{"compound": "KNaLaBiO5", "space_group": "P4/nmm", "method": "r²SCAN", "minimum Bi–O interatomic distance [angstrom]": 1.99, "minimum Na–O interatomic distance [angstrom]": 2.22, "minimum La–O interatomic distance [angstrom]": 2.55, "minimum K–O interatomic distance [angstrom]": 2.96}
{"compound": "MnRb4Br7", "space_group": "#12", "method": "r²SCAN+U+rVV10", "minimum Mn–Br interatomic distance [angstrom]": 2.47, "minimum Rb–Br interatomic distance [angstrom]": 3.30}
{"compound": "V2MnAl", "space_group": "Immm", "method": "r²SCAN", "minimum V–Mn interatomic distance [angstrom]": 2.54, "minimum Mn–Al interatomic distance [angstrom]": 2.60}
{"compound": "NpCu2O4", "space_group": "#12", "method": "r²SCAN", "minimum Cu–O interatomic distance [angstrom]": 1.83, "minimum Np–O interatomic distance [angstrom]": 2.00}
{"compound": "Y2MnSnO6", "space_group": "R3", "method": "r²SCAN+U", "minimum Sn–O interatomic distance [angstrom]": 2.05, "minimum Mn–O interatomic distance [angstrom]": 2.12, "minimum Y–O interatomic distance [angstrom]": 2.22}
{"compound": "Cs2Se2S", "space_group": "#36", "method": "r²SCAN+rVV10", "minimum Se–S interatomic distance [angstrom]": 2.25, "minimum Cs–S interatomic distance [angstrom]": 3.46}
{"compound": "Ga2ZnPt2Y", "space_group": "#164", "method": "r²SCAN", "minimum Pt–Ga interatomic distance [angstrom]": 2.49, "minimum Zn–Ga interatomic distance [angstrom]": 2.83, "minimum Y–Pt interatomic distance [angstrom]": 3.14}
{"compound": "IrMnTiGe", "space_group": "#216", "method": "r²SCAN", "minimum Mn–Ge interatomic distance [angstrom]": 2.58, "minimum Ti–Ir interatomic distance [angstrom]": 2.58, "minimum Ti–Mn interatomic distance [angstrom]": 2.58}
{"compound": "Al9Ni3Sc2", "space_group": "#15", "method": "r²SCAN", "minimum Ni–Al interatomic distance [angstrom]": 2.40, "minimum Sc–Al interatomic distance [angstrom]": 2.87}
{"compound": "Al2Pd7Zr", "space_group": "#139", "method": "r²SCAN", "minimum Pd–Al interatomic distance [angstrom]": 2.50, "NN Pd–Pd separation [angstrom]": 2.82, "minimum Zr–Pd interatomic distance [angstrom]": 2.82}
{"compound": "Ga2Au4ScCa", "space_group": "#166", "method": "r²SCAN", "minimum Au–Ga interatomic distance [angstrom]": 2.74, "minimum Sc–Au interatomic distance [angstrom]": 2.74, "minimum Ca–Au interatomic distance [angstrom]": 3.03}
{"compound": "VP4O12", "space_group": "#15", "method": "r²SCAN+U", "minimum P–O interatomic distance [angstrom]": 1.45, "minimum V–O interatomic distance [angstrom]": 1.84}